[r²SCAN] La₂RuIr₃ (space group P6₃/mmc, #194), Ir-193 Moessbauer spectrometry: quadrupole splitting (Ir) = -3.83 mm/s, field gradient Vzz (Ir) = -24.7 ×10²¹ V/m², field gradient's asymmetry (Ir) = 0.20
[r2SCAN+rVV10] AuSCl₅ (space group P2₁/c, #14), Au-197 Moessbauer spectrometry: quadrupole splitting (Au) = 1.04 mm/s, field gradient Vzz (Au) = 8.85 ×10²¹ V/m², field gradient's asymmetry (Au) = 0.80
[r²SCAN] SrAuF₆ (space group P-1, #2), Au-197 Moessbauer spectrometry: quadrupole splitting (Au) = -2.38 mm/s, field gradient Vzz (Au) = -22.3 ×10²¹ V/m², field gradient's asymmetry (Au) = 0.19
[r²SCAN] Mg3IrGa3Ge2 (space group P-62m), 193Ir Mössbauer spectrum: quadrupole splitting (Ir) = 1.91 mm/s, field gradient Vzz (Ir) = 12.4 ×10²¹ V/m², field gradient's asymmetry (Ir) = 0.00
[r²SCAN] NiRh₂Ir₂ (space group Immm, #71), Ir-193 Moessbauer spectrometry: quadrupole splitting (Ir) = -1.08 mm/s, field gradient Vzz (Ir) = -6.73 ×10²¹ V/m², field gradient's asymmetry (Ir) = 0.51
[r²SCAN] HfRhAu₂ (space group Pmmn, #59), Au-197 Moessbauer spectrometry: quadrupole splitting (Au) = -0.39 mm/s, field gradient Vzz (Au) = -3.66 ×10²¹ V/m², field gradient's asymmetry (Au) = 0.16
[r²SCAN] Ni₂RhIr (space group Pmm2, #25), Ir-193 Moessbauer spectrometry: quadrupole splitting (Ir) = 1.00 mm/s, field gradient Vzz (Ir) = 6.03 ×10²¹ V/m², field gradient's asymmetry (Ir) = 0.66
[r²SCAN] Y₂Ni₃IrP₄ (space group P-4m2, #115), Ir-193 Moessbauer spectrometry: quadrupole splitting (Ir) = -2.37 mm/s, field gradient Vzz (Ir) = -15.4 ×10²¹ V/m², field gradient's asymmetry (Ir) = 0.00